Formula & System & Theory & Remark & net GPC (Al, 100 °C) [atoms/nm²] & net GPC (Ni, 100 °C) [atoms/nm²] \\
\hline
three-step thermal ALD of Ni₂Al₃ with Ni(CO)₄, Al(CH₃)₂Cl and H₂ pulses, in that order, on Al-terminated Ni₂Al₃(10-11) & doses: 10 Pa for 2 s then 100 Pa for 10 s then 100 Pa for 10 s, with 5 s purges & a mean-field microkinetic model on r2SCAN+rVV10//rev-vdW-DF2 (worse than guessing on published processes) & this model missed its lab check; growth from the precursor alone may be false; the model has no sink for the precursor's carbon, so any that stays limits growth; no growth of Ni2Al3, with solid C favoured; that may be false, as this functional puts deposition too far uphill; not yet steady & 0.022 & 0.022 \\